Calculated properties

Compound	Space group	System	Theory	Change in total magnetization of the cell upon insertion of one Cu atom [μB]
Li8PbHg4Sn3Te16	Pm	interstitial Cu	r2SCAN+rVV10	0.00
rhombohedral NbBiNa2O6	R3	interstitial Cu (Cu_i)	SCAN	1